LuAl (Pm-3m)
functional: SCAN+rVV10
N(E) within ~0.2 eV of E$_F$: 0.358 states/eV per atom
Fermi-surface average of v$_F$: 6.757 10⁵ m/s

LuMo$_5$ (P4/mmm), -0.5% uniaxial strain along [100]
functional: DFT (PBEsol)
N(E) within ~0.2 eV of E$_F$: 0.743 states/eV per atom
strain energy: 0.406 meV atom⁻¹
axial stress under uniaxial loading (tensile positive): -1.508 GPa

Pd2Ag3 (R-3m)
functional: r2SCAN meta-GGA
N(E) within ~0.2 eV of E$_F$: 0.409 states/eV per atom

Ti$_5$Pd (P4/mmm)
functional: rSCAN
N(E) within ~0.2 eV of E$_F$: 1.159 states/eV per atom

Sr$_2$PtZn (Amm2)
functional: rMS-RPBEl
N(E) within ~0.2 eV of E$_F$: 0.552 states/eV per atom
Fermi-surface average of v$_F$: 4.617 10⁵ m/s

ScPt2Si2 (I4/mmm)
functional: HSE06 hybrid DFT
N(E) within ~0.2 eV of E$_F$: 0.368 states/eV per atom

CrRh$_3$ (Pm$\bar{3}$m)
functional: rVV10
N(E) within ~0.2 eV of E$_F$: 1.010 states/eV per atom
Fermi-surface average of v$_F$: 4.564 10⁵ m/s
spin polarization near the Fermi level: 36.99 %
highest spin moment of any atom: 1.880 μ_B

Sc$_3$Zn$_2$Sn (P4/mmm)
functional: TM
N(E) within ~0.2 eV of E$_F$: 0.661 states/eV per atom

Hf$_2$TaSe$_3$Te$_3$ (P3m1), -3% biaxial strain in the (0001) plane
functional: rVV10
N(E) within ~0.2 eV of E$_F$: 0.461 states/eV per atom
strain energy: 17.27 meV atom⁻¹
mean in-plane stress σ$_∥$ (positive = tensile): -3.491 GPa

orthorhombic Cu2GeSe3 (Imm2)
functional: rev-vdW-DF2
N(E) within ~0.2 eV of E$_F$: 0.196 states/eV per atom

CoNi$_2$Cu (P4/mmm), on the lattice of CoPt2Cu
functional: HSE12s
N(E) within ~0.2 eV of E$_F$: 0.294 states/eV per atom
spin polarization near the Fermi level: -11.67 %
highest spin moment of any atom: 2.091 μ_B

As2LuP (Pm)
functional: MS2
N(E) within ~0.2 eV of E$_F$: 0.048 states/eV per atom

ordered Mg$_{0.5}$Cd$_{0.5}$PtIn (P$\bar{4}$m2), -1% biaxial strain in the (001) plane
functional: r²SCAN+SOC
N(E) within ~0.2 eV of E$_F$: 0.403 states/eV per atom

TiB (Cmcm)
functional: HSE06 hybrid DFT
N(E) within ~0.2 eV of E$_F$: 0.345 states/eV per atom
Fermi-surface average of v$_F$: 5.615 10⁵ m/s

Ca$_2$MgAl$_3$ (R$\bar{3}$m)
functional: vdW-DF3-opt1
N(E) within ~0.2 eV of E$_F$: 0.548 states/eV per atom

Au$_3$Zn (P6$_3$/mmc)
functional: AM05
N(E) within ~0.2 eV of E$_F$: 0.293 states/eV per atom